PBEsol gives interstitial N in a stack of orthorhombic Hf0.5Zr0.5O2 between TiN(111) electrodes (d = 1.4 Å from the electrode's outermost plane, interface 1, 6.3×10¹³ cm^-2) (remark: one site in one model) an electron transfer to the electrode from the defect (QTAIM/Bader), number of electrons of -0.89 and a q_B(N), the net Bader charge of -1.73 e.

r²SCAN gives H replacing O in the TiN(111)/m-HfO2(001)/TiN(111) MIM stack (2.0 angstrom from the electrode's outer atomic plane at interface no. 1, bonding partners 2 Hf and 1 Ti, 6.3×10¹³ per square centimetre) (remark: one site in one model) an electron transfer to the electrode from the defect (QTAIM/Bader), number of electrons of 0.08, a minimum bond length at the H atom (H–Ti bond) of 1.93 Å and a q_B(H), the net Bader charge of -0.72 e.